| Crystal | Symmetry | System | Method | Remark | Substitution energy [eV] |
|---|---|---|---|---|---|
| K2 Sc1 Te4 Y1 | P2/m, no. 10 | iodine at the tellurium position (I_Te) (next to 3 K, 1 Sc and 2 Y), substitution level 1/16 | r2SCAN | - | 0.41 |
| ordered Sn0.25Ge0.75Te | R3m, no. 160 | aluminum at the germanium position (Al_Ge), substitution level 1/12 | HSE06 | - | -0.07 |
| Fr1 H5 Rb4 | Immm, no. 71 | fluorine at the hydrogen position (F_H) (site 1 of 3), substitution level 1/15 | PBEsol | - | -4.91 |
| Heusler TiCo2Al | Fm-3m | Y substituting for Ti, 1 in 8 | PBEsol | - | 1.80 |
| B2 PdAl | Pm-3m | Mo substituting for Pd, 1 in 16 | AM05 | doubtful: it includes the strain energy of another functional's geometry | 1.66 |
| Fe1 Mn1 | P-6m2, no. 187 | aluminum at the iron position (Al_Fe), substitution level 1/18 | HSE06 | - | -2.14 |
| 6H-Ba4Ta2O9 | P63/m, no. 176 | hydrogen at the oxygen position (H_O) (5-fold site), substitution level 1/18 | optB86b-vdW | doubtful: it includes the strain energy of another functional's geometry | 5.46 |
| Al1 C2 V4 | Cmcm, no. 63 | boron at the carbon position (B_C), substitution level 1/12 | GAM | doubtful: it includes the strain energy of another functional's geometry | -0.10 |
| O9 Sc4 Sr3 | R3, no. 146 | potassium at the strontium position (K_Sr) (site 3 of 3), substitution level 1/6 | SevenNet-l3i5 (machine-learned potential) | doubtful | 3.49 |
| Ti2Hf2MoC5 | R-3m | Zr substituting for Hf, 1 in 8 | r2SCAN+SOC | doubtful: it includes the strain energy of another functional's geometry | 0.21 |
| Bi3 S1 Te2 | P-3m1, no. 164 | silicon at the bismuth position (Si_Bi) (next to 3 Bi), substitution level 1/18 | HSE06+D3(BJ) | doubtful: it includes the strain energy of another functional's geometry | 1.11 |
| As4 Ga4 In1 N1 | R3m, no. 160 | cadmium at the gallium position (Cd_Ga) (site 1 of 4), substitution level 1/16 | AM05 | doubtful: it includes the strain energy of another functional's geometry | 1.27 |